First-principles data

crystal; space group; system; method; remark; result
RbBiO₂(001) surface; C2/c; 7.6 Å film; PBEsol; -; electron affinity χ 2.45 eV
Al4SiO8; C2/m; -; PBE; -; smallest interatomic separation 1.745 angstrom
Ag3Zn; -; (111) film, about 9 Å thick; PBEsol; -; "cell parameter a 5.656 angstrom; avg. NN distance rNN 2.805 angstrom; vertical height h between the lowest and highest atoms 6.926 angstrom"
GaAl₂N₃; Cm; neutral Va_Ga center (site 2 of 2), 24-atom cell; r²SCAN+D3(BJ); -; "total spin moment per cell 3 μB; largest local magnetic moment (spin contribution) 0.521 μB"
Zr4C3N; R-3m; neutral C vacancy (site 2 of 2), 32-atom cell, from the pure elements; PBE; -; E_f 1.45 eV
ordered Bi₂Se₀.₅Te₂.₅; P2/m; ultrathin sheet, 1 layer; LDA; -; theoretical Eg^dir 1.142 eV
RuIrNiCu; Pmm2; -; PBE; -; theoretical energy gap 0.00 eV
HfSeTe; P3m1; ultrathin sheet, 2 layers; LDA; -; average DOS within approximately ±0.2 eV of the Fermi level 0.233 states/eV per atom
ordered W₀.₅Mo₀.₅O₃; P4mm; Ta_W center, 1 in 4; HSE06; -; "theoretical maximum bandgap in the neighbourhood of the Fermi energy 0.937 eV; theoretical electronic gap between occupied and empty levels 0.000 eV; total spin moment per cell 1 μB; largest local magnetic moment (spin contribution) 0.102 μB"
B2 FeCo; Pm-3m; (110) surface, 4.0 Å film; PBEsol; -; net spin moment 2.24 μ_B/atom
lautite (CuAsS); Pnma; (010) surface, 5.6 Å film; r2SCAN; -; electron affinity χ 4.01 eV
MgSn₅O₆; Cm; neutral Va_O center (site 2 of 3), 36-atom cell; HSE06+D3(BJ)-ATM; -; "theoretical maximum bandgap in the neighbourhood of the Fermi energy 0.545 eV; theoretical electronic gap between occupied and empty levels 0.545 eV"
ordered Ga₀.₅Al₀.₅Sb₀.₂₅As₀.₇₅; P4̄m2; -; PBEsol; -; "cell parameter a 4.108 angstrom; lattice constant c 11.60 angstrom"
InGaAl2O6; R3; neutral In-on-Al antisite (site 2 of 2), 40-atom cell, from the pure elements; PBE; -; E_f 4.19 eV
w-boron nitride; P6₃mc; C_N center, 6.25% C; PBEsol; -; "cell parameter a 2.548 angstrom; lattice constant c 4.223 angstrom; mean dopant–neighbour distance over the 4 closest atoms 1.579 angstrom; relative change in volume per atom 0.886 %"
ordered Mg₀.₅Zn₀.₅Al₂Se₄; F4̄3m; -; PBEsol+U; doubtful: it includes the strain energy of another functional's geometry; ΔH_mix relative to ZnAl₂Se₄ (Fd3̄m) and MgAl₂Se₄ (Fd3̄m) 3.926 meV atom⁻¹
TiPd₂Zn(110) surface; P4/mmm; 6.8 Å film; PBEsol; -; "avg. NN distance rNN 2.614 angstrom; separation of the film's two opposite outermost atomic planes 4.779 angstrom; smallest interatomic separation 2.552 angstrom"
LuGaB₄; Cmmm; -; SevenNet-l3i5 (machine-learned potential); -; bulk modulus 181 GPa
ordered In₀.₂₅Ga₀.₇₅As(010) surface; Cm; 8.2 Å film; PBE; -; VBM depth below vacuum 5.08 eV
Pd2Se2TeS; P21; -; PBEsol; -; "calculated density 6.398 g/cc; avg. NN distance rNN 2.368 angstrom; cell parameter a 5.653 angstrom; lattice constant c 5.856 angstrom; β angle of the conventional unit cell 90.15 degrees; mean separation ⟨d⟩ between sulfur and its 3 closest neighbors 2.306 angstrom"
ordered InSe₀.₅S₀.₅; P3̄m1; ultrathin sheet, 3 layers; HSEsol; -; theoretical energy gap 1.70 eV
HfO₂ (hafnium oxide); -; film with its surfaces parallel to the (001) planes, about 8 Å thick, with W for the outermost Hf; PBE; -; "avg. NN distance rNN 1.945 angstrom; vertical height h between the lowest and highest atoms 6.120 angstrom; minimum distance d_min from a substitution site to any atom in the rest of the slab 1.871 angstrom"
CdSnS₃; R32; Sb_Sn center, 1 in 6; PBEsol; -; average DOS within approximately ±0.4 eV of the Fermi level 0.103 states/eV per atom
ordered Zr₀.₂₅Ti₀.₇₅O₂; Pm; neutral Va_O center (site 8 of 8), 24-atom cell, from the pure elements; PBEsol; -; E_f 5.77 eV
Ti₃InO₆; R3; -; revPBE; -; theoretical energy gap 0.00 eV
Zr3CN; R3c; F substituting for C, 1 in 6; r²SCAN+D3(BJ)-ATM; -; average DOS within approximately ±0.4 eV of the Fermi level 0.530 states/eV per atom
MnZnSe₂; P3̄m1; -; PBEsol; -; min. optical phonon freq. at Γ (imag. as negative) 83.60 cm⁻¹
ordered Sn₀.₂₅Ge₀.₅Si₀.₂₅O₂; Pm; -; PBEsol; -; "cell parameter a 4.440 angstrom; lattice parameter b 2.923 angstrom; lattice constant c 8.956 angstrom; calculated density 6.002 g/cc; avg. NN distance rNN 1.866 angstrom; β angle of the conventional unit cell 90.63 degrees"
HfZr₂CN₂; P3m1; H_N center (next to 3 Hf and 3 Zr), 1 in 8; SCAN; doubtful: it includes the strain energy of another functional's geometry; ΔE_sub 3.18 eV
pyrite copper ditelluride; -; Ag_Cu center, 1 in 8; PBE; -; average DOS within approximately ±0.4 eV of the Fermi level 0.615 states/eV per atom
rock-salt barium sulfide; Fm3̄m; neutral Va_Ba center, 32-atom cell; PBE; doubtful: the moment doesn't fit the electron count, so bands are partly filled on this k-mesh; "total spin moment per cell 1.355 μB; largest local magnetic moment (spin contribution) 0.125 μB"
Ga₂AlPAs₂; P3m1; -; PET-OMAD-S+D3(BJ) (machine-learned potential); -; elastic stiffness coefficient c44 33.68 GPa